{"compound": "Ba2PdO3", "space_group": "Immm", "method": "r2SCAN+rVV10", "formation energy from the elements [eV/atom]": -2.26}
{"compound": "Cs12CaHg11Sb12Se36", "space_group": "Cm, monoclinic", "method": "HSE06", "formation energy from the elements [eV/atom]": -0.65}